Computed values

| Formula | Space group | Case | Functional | Remark | Result | experimental value |
|---|---|---|---|---|---|---|
| Cu6AlAg | Cmmm | - | r²SCAN | doubtful: the k-mesh, or the interpolation on it, may be too coarse | density of states within about 0.4 eV of the Fermi level 0.262 states/eV per atom; energy of mixing from Cu3Al and Cu3Ag in the Immm structure 5.023 meV/atom | - |
| rhombohedral double perovskite BiBa2SbO6 | - | Zn_{Bi} defect, substituted fraction x = 1/4 | HSEsol | doubtful | net spin moment of the cell 0.250 μB; largest spin moment on one atom 0.017 μB | - |
| Hf3Rh2CuGaAl2 | Cm | neutral Hf vacancy (site 2 of 2), 27-atom cell, from the pure elements | PET-OMat-S (machine-learned potential) | - | formation energy 2.9 eV | - |
| Sc2Rh3Ga | P-3m1 | (10-10) surface, 11.4 Å film | r²SCAN | - | surface energy 2.0 J/m2 | - |
| Ba2LaTaO6 | R-3 | Lu substituting for Ta, 1 in 4 | PET-OMat-S (machine-learned potential) | - | substitution energy 3.5 eV | - |
| Mg6STeSe4 | C2/m | - | PBEsol | doubtful | mean electron effective mass 0.28 m_e | - |
| HfCu2S2Se(001) | C2/m | t_film = 13.3 Å | HSE12 | - | ionization energy 5.3 eV | - |
| Zn3N2 | Ia-3 | Fe_{Zn} defect, substituted fraction x = 1/24 | PBEsol | - | net spin moment of the cell 4.074 μB; largest spin moment on one atom 3.015 μB | - |
| Nb7TaAsP7 | P2 | Ta_{Nb}[0] defect (site 1 of 5), supercell of 32 atoms | rev-vdW-DF2 | - | density of states within about 0.4 eV of the Fermi level 0.270 states/eV per atom | - |
| AlZnNO(100) | Pca21 | t_film = 8.2 Å | HSEsol | - | computed band gap 3.0 eV | - |
| Zn3S2Se(10-10) | P31m | t_film = 17.3 Å | r²SCAN | - | electron affinity 3.5 eV | - |
| Ru2Co3 | - | (001) film, about 13 Å thick ({110} on the underlying cubic axes), with Ir for the outermost Ru | LDA | - | work function 5.3 eV | - |
| W2Hf2C3 | P-1 | - | TM | - | density of states within about 0.4 eV of the Fermi level 0.378 states/eV per atom | - |
| GaMg2PN4 | Pmn21 | - | HSE06 | - | shear modulus (Hill average) 92.27 GPa; Young's modulus (Hill average) 235.1 GPa; Poisson's ratio (Hill average) 0.274; longitudinal speed of sound in a polycrystal 8.729 km/s; transverse speed of sound in a polycrystal 4.868 km/s; elastic Debye temperature 726.8 K | - |
| In2AgNaTe4(100) | I-42m | t_film = 16.0 Å | HSE06 | - | ionization energy 5.3 eV | - |
| Ga8As5Sb3 | P-4 | Sb_{As}[0] defect (site 1 of 4), 32-atom supercell, referenced to the pure elements | WC | doubtful: it includes the strain energy of another functional's geometry | formation energy 0.6 eV | - |
| SnNiBaGe2(100) | I4mm | t_film = 6.9 Å | r²SCAN | - | work function 3.5 eV | - |
| Ga3NbZr4 | I4/mcm | - | MACE-MPA-0 (machine-learned potential) | - | bulk modulus 106 GPa | - |
| HfPt9Zn2 | P4/mmm | neutral Pt vacancy (site 4 of 4), 24-atom cell | r²SCAN | - | mean outward shift of the defect site's first shell of neighbours -0.034 Å; largest shift of a host atom 0.083 Å | - |
| Cu2Ag3 | P4mm | - | EAM (force field) | - | elastic constant C44 55.59 GPa; Poisson's ratio (Hill average) 0.362; longitudinal speed of sound in a polycrystal 4.180 km/s; transverse speed of sound in a polycrystal 1.946 km/s; elastic Debye temperature 264.8 K | - |
| AlSb(100) | P42/mnm | t_film = 11.2 Å | HSE06 | - | computed band gap 0.8 eV | bulk AlSb (phase not stated): band gap = 1.6 eV (indirect, conduction minimum near X) |
| Al2Ga3As4Sb(010) | Cm | t_film = 4.1 Å | HSE06 | - | mean distance to the nearest neighbour 2.420 Å; distance between the film's outermost nuclei 3.143 Å; shortest distance between two atoms 2.393 Å | - |
| CdLi2SiSe4 | I-42m | - | HSE06 | - | lattice constant a 5.750 Å; lattice constant c 11.57 Å; density 4.081 g/cm³; mean distance to the nearest neighbour 2.392 Å; mean distance from Se to its 4 nearest neighbours 2.503 Å | - |
| CuLa3O6(110) | P2/m | t_film = 12.6 Å | r²SCAN+D3(BJ)-ATM | - | electron affinity 4.4 eV | - |